Calculated properties

MgZrCuAg (F-43m); TPSS; N(E) within ~0.2 eV of EF: 0.482 states/eV per atom; average band velocity magnitude at EF: 4.581 10⁵ m/s
In3S2 (R-3m), on the lattice of Sc3S2; HSE06; N(E) within ~0.2 eV of EF: 0.205 states/eV per atom
Hf4CuGa (I422), using the Ta4CuGa cell parameters; MS2; N(E) within ~0.2 eV of EF: 1.037 states/eV per atom
NiAs-type AuSn; WC; N(E) within ~0.2 eV of EF: 0.329 states/eV per atom; average band velocity magnitude at EF: 11.42 10⁵ m/s
ZrNi5As (P4/mmm), using the ZrPd5As cell parameters; OFR2; N(E) within ~0.2 eV of EF: 0.600 states/eV per atom
CaCu2Sn2 (C2/m), uniaxial strain ∥ [001]: -1.5%; HSE06; N(E) within ~0.2 eV of EF: 0.288 states/eV per atom
Ga3N2As (P3m1); WC; N(E) within ~0.2 eV of EF: 0.114 states/eV per atom
PbSnZn2Te4 (C2/m); HSE06 (remark: doubtful: the k-mesh, or the interpolation on it, may be too coarse); N(E) within ~0.2 eV of EF: 0.117 states/eV per atom
Sc2IrNi3 (R-3m); rSCAN; N(E) within ~0.2 eV of EF: 0.912 states/eV per atom
CaHfSb (P4/nmm); WC; N(E) within ~0.2 eV of EF: 0.373 states/eV per atom
LaCu2Ag3 (P6/mmm); HSE03+SOC; N(E) within ~0.2 eV of EF: 0.640 states/eV per atom
In3AlN3P (P3m1); HISS+SOC; N(E) within ~0.2 eV of EF: 0.046 states/eV per atom
B19 MoRh, uniaxial strain ∥ [010]: -1.2%; HSE06; N(E) within ~0.2 eV of EF: 0.605 states/eV per atom; average band velocity magnitude at EF: 6.402 10⁵ m/s; E_strain: 3.520 meV/atom; uniaxial stress (+ tensile, − compressive): -6.363 GPa
AgGaO2 (I-42d), uniaxial strain ∥ [110]: +1.2%; PBEsol; N(E) within ~0.2 eV of EF: 0.272 states/eV per atom; E_strain: 0.447 meV/atom; uniaxial stress (+ tensile, − compressive): 0.889 GPa
C15 ZrCo2 (Fd-3m), uniaxial strain ∥ [001]: +1.6%; MS2; N(E) within ~0.2 eV of EF: 1.257 states/eV per atom; E_strain: 2.264 meV/atom; uniaxial stress (+ tensile, − compressive): 3.451 GPa
BaAuCuZn (R3m); PBEsol+SOC; N(E) within ~0.2 eV of EF: 0.519 states/eV per atom; average band velocity magnitude at EF: 5.591 10⁵ m/s
Ga2Al2N3Sb (Cm); HSE03+SOC; N(E) within ~0.2 eV of EF: 0.170 states/eV per atom
Pd2AuIn (P4/mmm); r2SCAN+SOC; N(E) within ~0.2 eV of EF: 0.175 states/eV per atom
TiNb2CN2 (I4mm); r2SCAN+SOC; N(E) within ~0.2 eV of EF: 0.365 states/eV per atom
Heusler MnCo2Sn, uniaxial strain ∥ [110]: +1.5%; r2SCAN+rVV10; N(E) within ~0.2 eV of EF: 0.428 states/eV per atom; average band velocity magnitude at EF: 4.885 10⁵ m/s; spin polarization P close to the Fermi level: 20.12 %; maximum local spin moment: 3.451 μB; E_strain: 2.244 meV/atom; uniaxial stress (+ tensile, − compressive): 3.671 GPa [expt.: unstrained MnCo2Sn (L2_1, Fm-3m): ordered moment = 3.6 μB (for Mn)]
TaRhAu2 (P4/mmm); LDA (VWN); N(E) within ~0.2 eV of EF: 1.220 states/eV per atom; average band velocity magnitude at EF: 2.550 10⁵ m/s
TaRu3 (P63/mmc); vdW-DF3-opt2; N(E) within ~0.2 eV of EF: 1.255 states/eV per atom
CaCu3B (P4mm); HSE06; N(E) within ~0.2 eV of EF: 0.177 states/eV per atom
VRh (P2/m), -1% (001) biaxial strain; r2SCAN; N(E) within ~0.2 eV of EF: 0.679 states/eV per atom; E_strain: 3.935 meV/atom; half-trace of the in-plane stress tensor (compression negative): -4.824 GPa